Calculated properties

In2 N1 Sb1 [R3m, no. 160]; PET-OMAD-S (machine-learned potential); enthalpy of formation: 0.28 eV atom⁻¹
cubic palladium diselenide, (100)-oriented surface, d_slab = 9.3 Å; r²SCAN; N(E) within ~0.2 eV of E_F: 0.395 states/eV per atom
Co1 Si1 V1 [F-43m, no. 216]; r²SCAN; enthalpy of formation: -0.54 eV atom⁻¹
In3 La1 [Pm-3m, no. 221], (111)-oriented surface, d_slab = 11.1 Å; GGA-PBE; surface energy per unit area: 0.69 J m-2
InN [F-43m], (110) surface, 7.1 Å film; revTPSS (remark: doubtful: it includes the strain energy of another functional's geometry); surface energy per unit area: 1.34 J m-2
As1 Ca3 Cl3 [Pm-3m, no. 221], O_Cl center, 1-in-12 replacement; SCAN (remark: doubtful: it includes the strain energy of another functional's geometry); substitutional energy: 1.23 eV
Cu1 Ni1 [P4/nmm, no. 129], (001)-oriented surface, d_slab = 14.1 Å; EAM (force field); surface energy per unit area: 2.24 J m-2
C1 Si5 [I-4m2, no. 119], N_C center, 1-in-5 replacement; BLYP; N(E) within ~0.4 eV of E_F: 0.107 states/eV per atom
Cl2 I1 Li3 [I4/mmm, no. 139], (110)-oriented surface, d_slab = 13.7 Å; LAK; VBM depth below vacuum: 6.46 eV
Ni3 Sb2 Sn2 [C2/m, no. 12], (001)-oriented surface, d_slab = 5.1 Å; GGA-PBE; N(E) within ~0.2 eV of E_F: 0.573 states/eV per atom
Au2 Ni3 Sn2 [C2/m, no. 12], (001)-oriented surface, d_slab = 15.1 Å; AM05; N(E) within ~0.2 eV of E_F: 0.735 states/eV per atom
Co2 Ni1 Si6 [P-3m1, no. 164]; GGA-PBEsol; volume per atom: 12.6 Å³ per atom